Simulation summary

| formula | symmetry | case | functional | remark | ΔHf [eV per atom] | lab value |
|---|---|---|---|---|---|---|
| In2TeSe | P-3m1 | free-standing 2D crystal, 1L | PBEsol+D3(BJ) | doubtful: it includes the strain energy of another functional's geometry | -0.19 | - |
| MoMn2Ga | P4/mmm | - | r2SCAN | doubtful | -0.07 | - |
| TaVPd10 | C2/m | - | SevenNet-0 (machine-learned potential) | - | -0.31 | - |
| BaSr3Zn8Al2Sn6 | Fmm2 | - | r2SCAN | - | -0.40 | - |
| TaAl | P63/mmc | - | HSE06 | doubtful: it includes the strain energy of another functional's geometry | -0.28 | TaAl (phase not stated): formation enthalpy -19.2 kcal/mol (298 K) |
| Ga4SnSb2Te | Fmm2 | - | LDA | doubtful: it includes the strain energy of another functional's geometry | -0.11 | - |
| La2ZnAg7 | Amm2 | - | r2SCAN | - | -0.17 | - |
| Sn5As4P | I4/mmm | - | PBEsol | - | -0.08 | - |
| Ca3Pd2Ag7 | R-3m | - | PET-OMat-S (machine-learned potential) | - | -0.31 | - |
| Ta3W2C5 | Immm | - | MACE-MPA-0 (machine-learned potential) | - | -0.31 | - |
| chalcopyrite CuBSe2 | I-42d | - | HSE06 | - | -0.25 | - |
| Y6CSe5 | C2/m | - | PBEsol | - | -1.69 | - |
| RuPt | P4/nmm | - | PBEsol | - | -0.04 | - |
| Zr6Sc2Si | Immm | - | MACE-MPA-0 (machine-learned potential) | - | -0.13 | - |
| YZn2Ga2 | I4/mmm | - | HSE06 | - | -0.46 | - |
| LaAu3As2 | P-1 | - | r2SCAN | doubtful: it includes the strain energy of another functional's geometry | -0.56 | - |
| H3CdSI3 | P1 | free-standing 2D crystal, 1L | PET-OMAD-S+D3(BJ) (machine-learned potential) | - | -0.41 | - |
| InGaBi2 | I-42d | - | r2SCAN+rVV10 | doubtful: it includes the strain energy of another functional's geometry | -0.01 | - |
| Y2Ir3Ga | P63/mmc | - | r2SCAN+SOC | doubtful: it includes the strain energy of another functional's geometry | -0.90 | - |
| AcSbOSe2 | P4/nmm | - | LDA | - | -1.76 | - |
| β-Sr2SiO4 | P21/c | - | MS0 | doubtful: it includes the strain energy of another functional's geometry | -3.21 | formation enthalpy -2329 kJ/mol (monoclinic) |
| Zr6RuSe2 | P-62m | - | r2SCAN | - | -0.81 | - |
| Ca4AlGa3O10 | C2 | - | N12 | doubtful: it includes the strain energy of another functional's geometry | -2.55 | - |
| HfTi3Br10I2 | Cm | - | rVV10 | - | -1.48 | - |